Crystal	Symmetry	Case	Method	Remark	Result
w-AlN	-	C_i, total spin moment of 2 μB in the 0 charge state and 1 μB in the -1 charge state, with a metastable structure in the 0 charge state	DD-r2SCAN	the spin is unsure; such barriers missed their lab check, and real ones can be far lower	ΔEb for electron capture, q = 0 (classical, from potential energy curves along the configuration coordinate) 0.37 eV; ΔEb for e⁻ capture (Marcus), initial charge state 0 0.35 eV; Marcus-theory energy barrier to hole capture, initial charge -1 1.87 eV
cubic In2O3	-	v_In, on In bonded to 6 O at 2.18 Å on average, magnetization 1 μB per cell at charge -2 and 0 μB per cell at charge -3, not the lowest-energy form at charge -2	HSE06	one charge is never the lowest (negative U); the carrier changes its orbital on the way; such barriers missed their lab check, and real ones can be far lower	ΔEb for electron capture, q = -2 (classical, from potential energy curves along the configuration coordinate) 0.02 eV; ΔEb for e⁻ capture (Marcus), initial charge state -2 0.01 eV
InGaZnO4	P2/m	Ag on Ga's site, with its cations ordered, net spin 0 μB at charge 0 and 1 μB at charge -1	HISS	such barriers missed their lab check, and real ones can be far lower	ΔEb for electron capture, q = 0 (classical, from potential energy curves along the configuration coordinate) 0.27 eV; ΔEb for e⁻ capture (Marcus), initial charge state 0 0.33 eV; classical hole capture barrier at charge -1 from the configuration coordinate diagram 0.17 eV; Marcus-theory energy barrier to hole capture, initial charge -1 0.12 eV
zinc blende Si0.5Ge0.5	-	interstitial vanadium atom, ordered compound, not a random alloy, M_tot(q = +1) = 4 μB, M_tot(q = 0) = 3 μB, q = 0 in a local, not global, energy minimum	HSE06	a lower electronic state was found; one charge would lose its carrier to a band; the carrier changes its orbital on the way; such barriers missed their lab check, and real ones can be far lower	ΔEb for electron capture, q = +1 (classical, from potential energy curves along the configuration coordinate) 0.04 eV
alpha-quartz SiO2	P3221	interstitial C, net spin 0 μB at charge 0 and 1 μB at charge -1	HISS	one vibration describes it poorly; such barriers missed their lab check, and real ones can be far lower	ΔEb for electron capture, q = 0 (classical, from potential energy curves along the configuration coordinate) 0.23 eV; ΔEb for e⁻ capture (Marcus), initial charge state 0 0.03 eV; Marcus-theory energy barrier to hole capture, initial charge -1 2.30 eV
Si-I	-	Rh_Si, M_tot = 0 μ_B at q = +1, M_tot = 1 μ_B at q = 0	r2SCAN	the carrier changes its orbital on the way; from an extrapolated curve; such barriers missed their lab check, and real ones can be far lower	classical hole capture barrier at charge 0 from the configuration coordinate diagram 0.19 eV
beta-Si3N4	-	Fe_i, M_tot = 3 μ_B at q = +1, M_tot = 2 μ_B at q = 0	HSE06	such barriers missed their lab check, and real ones can be far lower	ΔEb for electron capture, q = +1 (classical, from potential energy curves along the configuration coordinate) 0.17 eV; ΔEb for e⁻ capture (Marcus), initial charge state +1 0.14 eV
monoclinic ZrO2	P21/c	vacancy of Zr, net spin 1 μB at charge -1 and 0 μB at charge -2, in a metastable form at charge -1	HISS	one charge is never the lowest (negative U); the host also self-traps holes; from an extrapolated curve; such barriers missed their lab check, and real ones can be far lower	classical hole capture barrier at charge -2 from the configuration coordinate diagram 0.13 eV
beta-Ga2O3	No. 12	C_i, M_tot = 0 μ_B at q = +2, M_tot = 1 μ_B at q = +1	DD-r2SCAN	one charge is never the lowest (negative U); from an extrapolated curve; such barriers missed their lab check, and real ones can be far lower	ΔEb for electron capture, q = +2 (classical, from potential energy curves along the configuration coordinate) 0.02 eV; ΔEb for e⁻ capture (Marcus), initial charge state +2 0.02 eV
monoclinic HfO2	P21/c	N on O's site, on the O site with 4 Hf neighbours at a mean 2.20 Å, net spin 1 μB at charge 0 and 0 μB at charge -1, in a metastable form at charge 0	DD-r2SCAN	one charge is never the lowest (negative U); such barriers missed their lab check, and real ones can be far lower	ΔEb for electron capture, q = 0 (classical, from potential energy curves along the configuration coordinate) 1.97 eV; ΔEb for e⁻ capture (Marcus), initial charge state 0 2.17 eV
hexagonal La2O3	-	Mn_La, M_tot = 1 μ_B at q = +3, M_tot = 2 μ_B at q = +2	r2SCAN	the spin is unsure; may be a broken-symmetry spin state; one charge would lose its carrier to a band; the host also self-traps holes; from an extrapolated curve; such barriers missed their lab check, and real ones can be far lower	classical hole capture barrier at charge +2 from the configuration coordinate diagram 0.18 eV; Marcus-theory energy barrier to hole capture, initial charge +2 0.19 eV
4H-SiC	-	Ti_Si–v_C center, hexagonal C site plus cubic (k) Si site, M(q = +1) = 1 μ_B, M(q = 0) = 0 μ_B	DD-r2SCAN	the spin is unsure; a lower electronic state was found; from an extrapolated curve; such barriers missed their lab check, and real ones can be far lower	ΔEb for electron capture, q = +1 (classical, from potential energy curves along the configuration coordinate) 1.48 eV
wurtzite GaN	-	Ru_Ga, M_tot = 0 μ_B at q = +1, M_tot = 1 μ_B at q = 0	DD-r2SCAN	from an extrapolated curve; such barriers missed their lab check, and real ones can be far lower	ΔEb for electron capture, q = +1 (classical, from potential energy curves along the configuration coordinate) 0.08 eV
sapphire (Al2O3)	-	Ca_Al, M_tot = 3 μ_B at q = +2, M_tot = 2 μ_B at q = +1	HSE06	the spin is unsure; the carrier changes its orbital on the way; such barriers missed their lab check, and real ones can be far lower	classical hole capture barrier at charge +1 from the configuration coordinate diagram 0.21 eV
wurtzite ZnO	P63mc	Li on Zn's site, net spin 1 μB at charge 0 and 0 μB at charge -1	DD-r2SCAN	this level is far from its measurements; such barriers missed their lab check, and real ones can be far lower	ΔEb for electron capture, q = 0 (classical, from potential energy curves along the configuration coordinate) 0.45 eV